We ran rVV10 on LaHI2 (R3m) and found that its bulk modulus B is 26 GPa.
We ran PET-MAD-S 1.6 (machine-learned potential) on Ca$_{4}$Cl$_{5}$F$_{3}$ (Pm, #6) and found that its bulk modulus B is 32 GPa.
We ran PET-MAD-S 1.6 (machine-learned potential) on LiTlGeF6 (P312) and found that its bulk modulus B is 31 GPa.
We ran EAM (force field) on AuPd$_{6}$Pt (Fm-3m, #225) and found that its bulk modulus B is 184 GPa.